Calculated properties

Formula & Symmetry & System & Theory & Remark & Excess energy with respect to bulk at 0 K [eV/atom] & Effective surface energy γ_eff at 0 K (excess energy per nominal area) [J/m^2] \\
\hline
niobium & Im-3m, cubic & free-standing [100] nanowire (d = 2.05 nm), 60 atoms/cell & PBEsol on rescaled r2SCAN geometries & not checked against measurements & 0.540 & 2.48 \\
TaN & Fm-3m & free-standing 0.65 nm diameter [111] nanowire, 24 atoms per repeat, as Ta12N12 & RPBE on rescaled r2SCAN geometries & not checked against measurements; partly reconstructed from the ideal cut & 0.670 & 1.62 \\
Ni2Al3 & P-3m1, trigonal & free-standing [2-1-10] nanowire (d = 0.66 nm), 10 atoms/cell, cell formula Al6Ni4 & PBEsol on rescaled r2SCAN geometries & not checked against measurements & 1.135 & 2.21 \\
palladium monosilicide & Pnma, orthorhombic & self-supporting film (orientation (001), thickness 1.84 nm), atomic layers: 24, termination: Si on Pd (both surfaces), as-cut outer layer spacing: 0.73 Å & PBEsol on rescaled r2SCAN geometries & not checked against measurements & 0.178 & 1.80 \\